KRb2BiF6 [R3] / SevenNet-l3i5 (machine-learned potential) (remark: doubtful: the cell and its end members may not have kept one structure) / ΔH_mix relative to Rb3BiF6 (R3) and K3BiF6 (R3): 0.934 meV atom⁻¹